Computed values

formula & space group & functional & result \\
\hline
ScZr2Mn9 & C2 & r2SCAN & C46 2.5 GPa \\
Er2 O14 S2 Te2 Zn1 & P-1 & r2SCAN & 5d-projected electron count per Er site in the occupied bands 1.1; band center ε_5d − E_VBM of occupied Er states -3.64 eV; 3d-projected electron count per Zn site in the occupied bands 9.9; band center ε_3d − E_VBM of occupied Zn states -3.97 eV; 5s-projected electron count per Te site in the occupied bands 1.3; band center ε_5s − E_VBM of occupied Te states -7.78 eV \\
Fr2TlCrF6 & Fm-3m & HSE06 & size of the largest magnetic moment inside any chromium atomic sphere 2.44 μB \\
K1 O4 Rb2 Ru1 & C2 & r2SCAN & electric field gradient V_zz at K -3.81 ×10²¹ V/m²; asymmetry parameter of the electric field gradient at K 0.78; K quadrupolar coupling magnitude 5.55 MHz; highest-frequency K NQR line 3.05 MHz; electric field gradient V_zz at Ru 1.99 ×10²¹ V/m²; asymmetry parameter of the electric field gradient at Ru 0.94 \\
Mg1 Pd12 Zr3 & P4/mmm & r2SCAN & imaginary part of the interband dielectric function at 0.5 eV 38; imaginary part of the interband dielectric function at 0.75 eV 15; imaginary part of the interband dielectric function at 1 eV 5.4; imaginary part of the interband dielectric function at 1.25 eV 7.3; imaginary part of the interband dielectric function at 1.5 eV 18; imaginary part of the interband dielectric function at 2 eV 43 \\
Er1 Hg1 & Pm-3m & r2SCAN & bare Drude plasma energy 5.08 eV; lowest plasmon energy 7.46 eV; total solar absorptance of an opaque surface 44 %; T_lum (film thickness 10 nm) 27 %; interband ε_2 averaged over 800–2500 nm 15 \\
Al2 In1 Zr1 & P4/mmm & r2SCAN & L* (CIELAB colour) 74; a* (CIELAB colour) -2; CIE 1976 b* coordinate -5; CIE 1976 a,b chroma 5 \\
CaLa2YRh & P4/mmm & r2SCAN & La quadrupolar coupling magnitude 18.3 MHz; highest-frequency La NQR line 3.62 MHz; electric field gradient V_zz at Y -13.9 ×10²¹ V/m²; asymmetry parameter of the electric field gradient at Y 0.00; electric field gradient V_zz at Rh -10.3 ×10²¹ V/m²; asymmetry parameter of the electric field gradient at Rh 0.00 \\